[r²SCAN] PbSnO2Te (#107): density of states within about 0.2 eV of the Fermi level = 0.269 states/eV per atom
[rSCAN] PbHgSe2 (#166), under 1 GPa pressure: density of states within about 0.2 eV of the Fermi level = 0.134 states/eV per atom
[GGA-PBE] titanium(III) nitride (#194): density of states within about 0.2 eV of the Fermi level = 0.372 states/eV per atom, shear modulus (Hill average) = 144.7 GPa, Young's modulus (Hill average) = 369.5 GPa, elastic constant C11 = 542.7 GPa, elastic constant C12 = 159.9 GPa, elastic constant C13 = 113.0 GPa; vs measured: TiN (Fm-3m): shear modulus = 210 GPa (polycrystal, 298 K), Young's modulus = 343 GPa
[DFT-LDA] CdMgSeTe (#123): density of states within about 0.2 eV of the Fermi level = 0.162 states/eV per atom, mean Fermi velocity = 5.855 10⁵ m/s
[DFT-LDA] Pd3In (#221): density of states within about 0.2 eV of the Fermi level = 0.800 states/eV per atom, mean Fermi velocity = 3.557 10⁵ m/s
[PBE+D3(BJ)] gold, under 8 GPa pressure: density of states within about 0.2 eV of the Fermi level = 0.277 states/eV per atom, mean Fermi velocity = 13.64 10⁵ m/s
[SCAN] Zr4Sn2CN (P-3m1): density of states within about 0.2 eV of the Fermi level = 0.372 states/eV per atom
[r²SCAN] TaNbTe5 (Pm): density of states within about 0.2 eV of the Fermi level = 0.685 states/eV per atom